First-principles data

With transition-state theory on r²SCAN+rVV10, we obtain for the reaction H2(g) + Cl* → H* + HCl(g) (exchange with a surface group; the molecule's H atom bonds to the surface group's Cl atom, and the rest of the molecule stays on the surface) at a surface In atom at the trench's edge on otherwise clean InAs(001)-β2(2×4) (a neighbouring As bears H, 2.96 nm² cell) (remark: not checked against measurements; the products lie above the transition state) a log rate (base 10, s⁻¹ per free site) with the gas at 1 Torr as the initial state, at 400 °C of -3.9, a log rate (base 10, s⁻¹ per free site) with the gas at 1 Torr as the initial state, at 550 °C of -2.6 and a log rate (base 10, s⁻¹ per free site) with the gas at 1 Torr as the initial state, at 700 °C of -1.6.
Calculations on the reaction GeH3Cl(g) → GeH3* + Cl* (dissociative adsorption) at the two atoms of one dimer (bare Ge and bare Ge) on otherwise H-passivated Ge(001)-2×1 surface (2.56 nm² supercell) with transition-state theory on HSE06-D3(BJ)//r²SCAN+rVV10 (remark: r2SCAN+rVV10 missed its lab check on barriers) yield a log rate (base 10, s⁻¹ per free site) with the gas at 1 Torr as the initial state, at 300 °C of 3.4, a log rate (base 10, s⁻¹ per free site) with the gas at 1 Torr as the initial state, at 400 °C of 3.1, a log rate (base 10, s⁻¹ per free site) with the gas at 1 Torr as the initial state, at 500 °C of 3.0, a log₁₀ of the first-order rate constant for reaction from the adsorbed state, in s⁻¹, at 300 °C of 8.1, a log₁₀ of the first-order rate constant for reaction from the adsorbed state, in s⁻¹, at 400 °C of 8.7 and a log₁₀ of the first-order rate constant for reaction from the adsorbed state, in s⁻¹, at 500 °C of 9.2.
Calculations on the reaction NH2* + H2O → OH* + NH3 (surface group's replacement) on amorphous Si2N2O with 1.7 NH2, 3.4 OH and 3.4 NH per nm² (cell area 1.18 nm²) with transition-state theory on RPBE//r²SCAN+rVV10 (remark: not checked against measurements; its edge-sharing tetrahedra may be unusually reactive; one patch of a glass that a learned potential made) yield a lg(r/s⁻¹) per vacant site for reaction from the gas phase at 100 °C and 1 Torr of -11.5, a lg(r/s⁻¹) per vacant site for reaction from the gas phase at 200 °C and 1 Torr of -8.8, a lg(r/s⁻¹) per vacant site for reaction from the gas phase at 300 °C and 1 Torr of -7.0, a lg(r/s⁻¹) per vacant site for reaction from the gas phase at 400 °C and 1 Torr of -5.7, a log10 of the first-order rate constant in s⁻¹ for barrier crossing from the adsorbed state at 100 °C of -3.0 and a log10 of the first-order rate constant in s⁻¹ for barrier crossing from the adsorbed state at 200 °C of 0.3.
Calculations on the ligand transfer F* + HCl → Cl* + HF, which hands Cl to a top Hf atom (originally bonded to 6 F) on HfF₄ surface with (1̄11) orientation (1.78 nm² supercell) with transition-state theory on rev-vdW-DF2//r²SCAN+rVV10 (remark: r2SCAN+rVV10 missed its lab check on barriers; the barrier may be largely the molecule's release from another site; the products lie above the transition state) yield a lg(r/s⁻¹) per free surface site at 150 °C, starting from the gas at a pressure of 1 Torr of 2.0, a lg(r/s⁻¹) per free surface site at 250 °C, starting from the gas at a pressure of 1 Torr of 2.0, a lg(r/s⁻¹) per free surface site at 350 °C, starting from the gas at a pressure of 1 Torr of 2.1, a log10 of the first-order rate constant in s⁻¹ for reaction of the adsorbed reactant at 150 °C of 9.2, a log10 of the first-order rate constant in s⁻¹ for reaction of the adsorbed reactant at 250 °C of 9.9 and a log10 of the first-order rate constant in s⁻¹ for reaction of the adsorbed reactant at 350 °C of 10.4.
Calculations on the etch step (*N)2(*NH)Si(OCH3) + HCl(g) → (*N)2(*NH)SiCl + CH3OH(g) (HCl replacing OCH3) on β-Si3N4(0001) with 6.0 NH2 and 6.0 NH per nm² (1.50 nm² cell) with transition-state theory on HSE06-D3(BJ)//r²SCAN+rVV10 with a CCSD(T) cluster correction (remark: r2SCAN+rVV10 missed its lab check on barriers; a higher saddle may lie on the way; the saddle may be that of another motion) yield a log10 of the rate of passage through the TS in s⁻¹ per free site from the gas-phase reactant at 1 Torr and 250 °C of -13.0 and a log10 of the rate of passage through the TS in s⁻¹ per free site from the gas-phase reactant at 1 Torr and 600 °C of -6.3.
Calculations on the etch step (*Si)2(*SiCl)Si• + PF5(g) → (*Si)2(*SiCl)SiF + PF4(g) (the dangling bond taking F from PF5) on Si(100)-(2×1), with one Cl on each dimer atom (1.18 nm² cell) with transition-state theory on HSE06-D3(BJ)//r²SCAN+rVV10 (remark: this method missed its lab check on barriers; semilocal DFT tends to lower or remove radicals' barriers) yield a log10 of the rate of passage through the TS in s⁻¹ per free site from the gas-phase reactant at 1 Torr and 25 °C of -11.7, a log10 of the rate of passage through the TS in s⁻¹ per free site from the gas-phase reactant at 1 Torr and 250 °C of -5.4, a log10 of the rate of passage through the TS in s⁻¹ per free site from the gas-phase reactant at 1 Torr and 600 °C of -1.8, a base-10 logarithm of the first-order rate constant in s⁻¹ for reaction of the adsorbed reactant at 25 °C of -4.8, a base-10 logarithm of the first-order rate constant in s⁻¹ for reaction of the adsorbed reactant at 250 °C of 2.9 and a base-10 logarithm of the first-order rate constant in s⁻¹ for reaction of the adsorbed reactant at 600 °C of 7.0.
Calculations on the reaction Si2H6(g) → SiH3* + SiH3* (dissociative adsorption; SiH3 goes to the Sb atom and SiH3 to the Ga atom) at two bonded surface atoms (bare Ga and bare Sb) on GaSb(110) clean surface (1.58 nm² supercell) with transition-state theory on HSE06-D3(BJ)//r²SCAN+rVV10 (remark: r2SCAN+rVV10 missed its lab check on barriers) yield a log rate (base 10, s⁻¹ per free site) with the gas at 1 Torr as the initial state, at 400 °C of -3.9, a log rate (base 10, s⁻¹ per free site) with the gas at 1 Torr as the initial state, at 550 °C of -2.8, a log rate (base 10, s⁻¹ per free site) with the gas at 1 Torr as the initial state, at 700 °C of -2.0, a log₁₀ of the first-order rate constant for reaction from the adsorbed state, in s⁻¹, at 400 °C of 1.1, a log₁₀ of the first-order rate constant for reaction from the adsorbed state, in s⁻¹, at 550 °C of 3.2 and a log₁₀ of the first-order rate constant for reaction from the adsorbed state, in s⁻¹, at 700 °C of 4.6.
With transition-state theory on r²SCAN+rVV10, we obtain for the etch step CH2F2(g) → CH2F (on 1 O and 1 Y) + F (on 3 Y) (CH2F2 breaking its C-F bond) on bare C-type (bixbyite) Y₂O₃(111) (cell area 1.94 nm²) (remark: not checked against measurements) a log10 of the rate of passage through the TS in s⁻¹ per free site from the gas-phase reactant at 1 Torr and 250 °C of -4.2, a log10 of the rate of passage through the TS in s⁻¹ per free site from the gas-phase reactant at 1 Torr and 600 °C of -1.4, a base-10 logarithm of the first-order rate constant in s⁻¹ for reaction of the adsorbed reactant at 25 °C of -12.2, a base-10 logarithm of the first-order rate constant in s⁻¹ for reaction of the adsorbed reactant at 250 °C of -1.3 and a base-10 logarithm of the first-order rate constant in s⁻¹ for reaction of the adsorbed reactant at 600 °C of 4.6.
Calculations on the reaction O-Sn(NMe2)3* + H2O2 → O-Sn(NMe2)2(OOH)* + HNMe2 (co-reactant's ligand exchange; following O-H* + Sn(NMe2)4 → O-Sn(NMe2)3* + HNMe2; the grafted Sn is bonded to one O of the surface) on α-cristobalite SiO2(101) with 4.9 single silanols per nm² (1.63 nm² cell) with transition-state theory on RPBE//r²SCAN+rVV10 (remark: r2SCAN+rVV10 missed its lab check on barriers) yield a lg(r/s⁻¹) per vacant site for reaction from the gas phase at 300 °C and 1 Torr of -0.7, a lg(r/s⁻¹) per vacant site for reaction from the gas phase at 400 °C and 1 Torr of -0.7, a log10 of the first-order rate constant in s⁻¹ for barrier crossing from the adsorbed state at 100 °C of 7.0, a log10 of the first-order rate constant in s⁻¹ for barrier crossing from the adsorbed state at 200 °C of 7.9, a log10 of the first-order rate constant in s⁻¹ for barrier crossing from the adsorbed state at 300 °C of 8.4 and a log10 of the first-order rate constant in s⁻¹ for barrier crossing from the adsorbed state at 400 °C of 8.8.
Calculations on the etch step (*C)3CF + HF(g) → (*C)2CF2 + *CH (HF breaking the C-C back bond) on diamond(111), with one F on each top C atom (0.88 nm² cell) with transition-state theory on HSE06-D3(BJ)//r²SCAN+rVV10 (remark: r2SCAN+rVV10 missed its lab check on barriers) yield a log10 of the rate of passage through the TS in s⁻¹ per free site from the gas-phase reactant at 1 Torr and 25 °C of -171.5, a log10 of the rate of passage through the TS in s⁻¹ per free site from the gas-phase reactant at 1 Torr and 250 °C of -96.9 and a log10 of the rate of passage through the TS in s⁻¹ per free site from the gas-phase reactant at 1 Torr and 600 °C of -57.1.
With transition-state theory on HSE06-D3(BJ)//r²SCAN+rVV10, we obtain for the ligand transfer F* + SiHCl(CH3)2 → Cl* + SiHF(CH3)2, which hands Cl to a top Hf atom (originally bonded to 6 F) on glassy HfOF₂ (1.39 nm² supercell) (remark: r2SCAN+rVV10 missed its lab check on barriers; a higher saddle may lie on the way; one site of one small amorphous model; the barrier may be largely the molecule's release from another site) a lg(r/s⁻¹) per free surface site at 150 °C, starting from the gas at a pressure of 1 Torr of -1.7, a lg(r/s⁻¹) per free surface site at 250 °C, starting from the gas at a pressure of 1 Torr of -1.3, a lg(r/s⁻¹) per free surface site at 350 °C, starting from the gas at a pressure of 1 Torr of -1.1, a log10 of the first-order rate constant in s⁻¹ for reaction of the adsorbed reactant at 150 °C of -0.5, a log10 of the first-order rate constant in s⁻¹ for reaction of the adsorbed reactant at 250 °C of 1.9 and a log10 of the first-order rate constant in s⁻¹ for reaction of the adsorbed reactant at 350 °C of 3.5.
Calculations on the reaction O-InMe2* + H2O → O-InMe(OH)* + CH4 (co-reactant's ligand exchange; following O-H* + InMe3 → O-InMe2* + CH4; the grafted In is bonded to one O and one OH of the surface) on hydroxylated α-Al₂O₃(0001) surface bearing 15.3 bridging OH per nm² (cell area 1.37 nm²) with transition-state theory on r²SCAN+rVV10 (remark: this method missed its lab check on barriers) yield a lg(r/s⁻¹) per vacant site for reaction from the gas phase at 100 °C and 1 Torr of 0.6, a lg(r/s⁻¹) per vacant site for reaction from the gas phase at 200 °C and 1 Torr of 1.0, a lg(r/s⁻¹) per vacant site for reaction from the gas phase at 300 °C and 1 Torr of 1.4, a lg(r/s⁻¹) per vacant site for reaction from the gas phase at 400 °C and 1 Torr of 1.6, a log10 of the first-order rate constant in s⁻¹ for barrier crossing from the adsorbed state at 100 °C of 1.3 and a log10 of the first-order rate constant in s⁻¹ for barrier crossing from the adsorbed state at 200 °C of 3.8.
Calculations on the reaction SiCl2(g) + CH3* → CH2(SiHCl2)* (insertion in a surface bond) at a surface Si atom on otherwise H-passivated 4H-SiC (112̄0) surface (next to one H-capped C atom, supercell area 1.07 nm²) with transition-state theory on HSE06-D3(BJ)//r²SCAN+rVV10 (remark: not checked against measurements; a higher saddle may lie on the way) yield a lg(r/s⁻¹) per vacant site for reaction from the gas phase at 1100 °C and 1 Torr of -3.4, a lg(r/s⁻¹) per vacant site for reaction from the gas phase at 1350 °C and 1 Torr of -2.5, a lg(r/s⁻¹) per vacant site for reaction from the gas phase at 1600 °C and 1 Torr of -1.8, a log10 of the first-order rate constant in s⁻¹ for barrier crossing from the adsorbed state at 1100 °C of 4.6, a log10 of the first-order rate constant in s⁻¹ for barrier crossing from the adsorbed state at 1350 °C of 5.9 and a log10 of the first-order rate constant in s⁻¹ for barrier crossing from the adsorbed state at 1600 °C of 6.8.
Calculations on the reaction H2 → H* + H* (dissociative adsorption) on bare Al(111) (1.10 nm² cell) with transition-state theory on r²SCAN+rVV10 (remark: this method missed its lab check on barriers) yield a log rate (base 10, s⁻¹ per free site) with the gas at 1 Torr as the initial state, at 100 °C of -8.0, a log rate (base 10, s⁻¹ per free site) with the gas at 1 Torr as the initial state, at 200 °C of -5.4, a log rate (base 10, s⁻¹ per free site) with the gas at 1 Torr as the initial state, at 300 °C of -3.7 and a log rate (base 10, s⁻¹ per free site) with the gas at 1 Torr as the initial state, at 400 °C of -2.5.
Calculations on the reaction N-H* + SiCl4 → N-SiCl3* + HCl (first ligand exchange) on AlN(101̄0) with NH₂ on every surface Al and H on every surface N, one per atom (0.93 nm² supercell) with transition-state theory on rev-vdW-DF2//r²SCAN+rVV10 (remark: r2SCAN+rVV10 missed its lab check on barriers; the products lie above the transition state; the saddle may be that of another motion) yield a log rate (base 10, s⁻¹ per free site) with the gas at 1 Torr as the initial state, at 100 °C of 3.5, a log rate (base 10, s⁻¹ per free site) with the gas at 1 Torr as the initial state, at 200 °C of 2.7, a log rate (base 10, s⁻¹ per free site) with the gas at 1 Torr as the initial state, at 300 °C of 2.1, a log rate (base 10, s⁻¹ per free site) with the gas at 1 Torr as the initial state, at 400 °C of 1.8, a log₁₀ of the first-order rate constant for reaction from the adsorbed state, in s⁻¹, at 100 °C of 6.5 and a log₁₀ of the first-order rate constant for reaction from the adsorbed state, in s⁻¹, at 200 °C of 7.8.
Calculations on the reaction AsH3(g) + CH3* → AsH2* + CH4(g) (exchange with a surface group; the molecule's H atom bonds to the surface group's C atom, and the rest of the molecule stays on the surface) at a surface Al atom on AlSb (110) surface, otherwise clean (Sb-H at a neighbouring site, 1.61 nm² periodic surface cell) with transition-state theory on rev-vdW-DF2//r²SCAN+rVV10 (remark: not checked against measurements) yield a log rate (base 10, s⁻¹ per free site) with the gas at 1 Torr as the initial state, at 400 °C of -0.7, a log rate (base 10, s⁻¹ per free site) with the gas at 1 Torr as the initial state, at 550 °C of -0.3, a log rate (base 10, s⁻¹ per free site) with the gas at 1 Torr as the initial state, at 700 °C of 0.1, a log₁₀ of the first-order rate constant for reaction from the adsorbed state, in s⁻¹, at 400 °C of 4.8, a log₁₀ of the first-order rate constant for reaction from the adsorbed state, in s⁻¹, at 550 °C of 6.0 and a log₁₀ of the first-order rate constant for reaction from the adsorbed state, in s⁻¹, at 700 °C of 6.9.
With transition-state theory on HSE06-D3(BJ)//r²SCAN+rVV10, we obtain for the reaction PH3(g) → PH2* + H* (dissociative adsorption; PH2 goes to the Ga atom and H to the Sb atom) at two bonded surface atoms (bare Ga and bare Sb) on GaAs(110) clean surface (1.35 nm² supercell) (remark: r2SCAN+rVV10 missed its lab check on barriers) a log rate (base 10, s⁻¹ per free site) with the gas at 1 Torr as the initial state, at 400 °C of -1.7, a log rate (base 10, s⁻¹ per free site) with the gas at 1 Torr as the initial state, at 550 °C of -0.8, a log rate (base 10, s⁻¹ per free site) with the gas at 1 Torr as the initial state, at 700 °C of -0.2, a log₁₀ of the first-order rate constant for reaction from the adsorbed state, in s⁻¹, at 400 °C of 1.9, a log₁₀ of the first-order rate constant for reaction from the adsorbed state, in s⁻¹, at 550 °C of 3.9 and a log₁₀ of the first-order rate constant for reaction from the adsorbed state, in s⁻¹, at 700 °C of 5.3.
Calculations on the reaction In(CH3)3(g) + NH2* → NH(In(CH3)2)* + CH4(g) (exchange with a surface group; the two bonds swap partners) at a surface In atom on InN (101̄0) surface, otherwise clean (N-H at a neighbouring site, 1.61 nm² periodic surface cell) with transition-state theory on r²SCAN+rVV10 (remark: not checked against measurements; other bonds change too; the surface rearranged as it relaxed) yield a log rate (base 10, s⁻¹ per free site) with the gas at 1 Torr as the initial state, at 550 °C of 4.1 and a log rate (base 10, s⁻¹ per free site) with the gas at 1 Torr as the initial state, at 700 °C of 3.5.
With transition-state theory on rev-vdW-DF2//r²SCAN+rVV10, we obtain for the etch step CH2F2(g) → CH2F (on 1 Hf and 1 O) + F (on 2 Hf), with the surface's Hf-O parted (CH2F2 breaking its C-F bond) on m-HfO₂(001), clean surface (1.06 nm² supercell) (remark: not checked against measurements; the surface is metastable, as it has a lower form) a lg(r/s⁻¹) per free surface site at 25 °C, starting from the gas at a pressure of 1 Torr of -4.9, a lg(r/s⁻¹) per free surface site at 250 °C, starting from the gas at a pressure of 1 Torr of -2.2, a lg(r/s⁻¹) per free surface site at 600 °C, starting from the gas at a pressure of 1 Torr of -0.5, a log10 of the first-order rate constant in s⁻¹ for reaction of the adsorbed reactant at 25 °C of -3.1, a log10 of the first-order rate constant in s⁻¹ for reaction of the adsorbed reactant at 250 °C of 3.5 and a log10 of the first-order rate constant in s⁻¹ for reaction of the adsorbed reactant at 600 °C of 7.1.
With transition-state theory on RPBE//r²SCAN+rVV10, we obtain for the reaction O-H* + InMe3 → O-InMe2* + CH4 (first ligand exchange) on hydroxylated w-ZnO(101̄0) (3.0 terminal OH, 3.0 bridging OH and 3.0 H₂O per nm²) (1.34 nm² supercell) (remark: r2SCAN+rVV10 missed its lab check on barriers) a log rate (base 10, s⁻¹ per free site) with the gas at 1 Torr as the initial state, at 100 °C of -8.8, a log rate (base 10, s⁻¹ per free site) with the gas at 1 Torr as the initial state, at 200 °C of -6.9, a log rate (base 10, s⁻¹ per free site) with the gas at 1 Torr as the initial state, at 300 °C of -5.7 and a log rate (base 10, s⁻¹ per free site) with the gas at 1 Torr as the initial state, at 400 °C of -4.8.
Calculations on the ligand transfer F* + SiCl4 → Cl* + SiFCl3, which hands Cl to a top Sc atom (originally bonded to 6 F) on sixfold-coordinated site on ScF₃(100) (1.62 nm² supercell) with transition-state theory on HSE06-D3(BJ)//r²SCAN+rVV10 (remark: r2SCAN+rVV10 missed its lab check on barriers; this method's largest rise lies between other states) yield a lg(r/s⁻¹) per free surface site at 150 °C, starting from the gas at a pressure of 1 Torr of 3.5, a lg(r/s⁻¹) per free surface site at 250 °C, starting from the gas at a pressure of 1 Torr of 2.9, a lg(r/s⁻¹) per free surface site at 350 °C, starting from the gas at a pressure of 1 Torr of 2.5, a log10 of the first-order rate constant in s⁻¹ for reaction of the adsorbed reactant at 150 °C of 7.4, a log10 of the first-order rate constant in s⁻¹ for reaction of the adsorbed reactant at 250 °C of 8.2 and a log10 of the first-order rate constant in s⁻¹ for reaction of the adsorbed reactant at 350 °C of 8.7.
With transition-state theory on r²SCAN+rVV10, we obtain for the reaction NH3 → NH2* + H* (dissociative adsorption) on clean (0001) surface of Co (0.84 nm² supercell) (remark: this method missed its lab check on barriers) a log rate (base 10, s⁻¹ per free site) with the gas at 1 Torr as the initial state, at 200 °C of 2.5, a log rate (base 10, s⁻¹ per free site) with the gas at 1 Torr as the initial state, at 300 °C of 2.6, a log rate (base 10, s⁻¹ per free site) with the gas at 1 Torr as the initial state, at 400 °C of 2.6, a log₁₀ of the first-order rate constant for reaction from the adsorbed state, in s⁻¹, at 100 °C of 0.4, a log₁₀ of the first-order rate constant for reaction from the adsorbed state, in s⁻¹, at 200 °C of 2.9 and a log₁₀ of the first-order rate constant for reaction from the adsorbed state, in s⁻¹, at 300 °C of 4.6.
With transition-state theory on rev-vdW-DF2//r²SCAN+rVV10, we obtain for the reaction AsH3(g) → AsH2* + H* (dissociative adsorption; AsH2 goes to the Ga atom and H to the As atom) at two bonded surface atoms (bare Ga and bare As) on In₀.₅Ga₀.₅As(110) clean surface (1.46 nm² supercell) (remark: r2SCAN+rVV10 missed its lab check on barriers; one random arrangement of the alloy) a log rate (base 10, s⁻¹ per free site) with the gas at 1 Torr as the initial state, at 400 °C of -1.4, a log rate (base 10, s⁻¹ per free site) with the gas at 1 Torr as the initial state, at 550 °C of -0.6, a log rate (base 10, s⁻¹ per free site) with the gas at 1 Torr as the initial state, at 700 °C of 0.0, a log₁₀ of the first-order rate constant for reaction from the adsorbed state, in s⁻¹, at 400 °C of 5.5, a log₁₀ of the first-order rate constant for reaction from the adsorbed state, in s⁻¹, at 550 °C of 6.8 and a log₁₀ of the first-order rate constant for reaction from the adsorbed state, in s⁻¹, at 700 °C of 7.7.
With transition-state theory on rev-vdW-DF2//r²SCAN+rVV10, we obtain for the reaction (O)2Ti(NMe2)2* + H2O → (O)2Ti(NMe2)(OH)* + HNMe2 (co-reactant's ligand exchange; following O-H* + Ti(NMe2)4 → O-Ti(NMe2)3* + HNMe2 and then O-H* + O-Ti(NMe2)3* → (O)2Ti(NMe2)2* + HNMe2; the grafted Ti is bonded to two O of the surface) on hydroxylated anatase TiO₂(001) with 4.7 terminal OH/nm² (1.28 nm² supercell) (remark: r2SCAN+rVV10 missed its lab check on barriers; the starting fragment isn't quite the equation's) a log rate (base 10, s⁻¹ per free site) with the gas at 1 Torr as the initial state, at 100 °C of 2.1, a log rate (base 10, s⁻¹ per free site) with the gas at 1 Torr as the initial state, at 200 °C of 1.8, a log rate (base 10, s⁻¹ per free site) with the gas at 1 Torr as the initial state, at 300 °C of 1.6 and a log rate (base 10, s⁻¹ per free site) with the gas at 1 Torr as the initial state, at 400 °C of 1.5.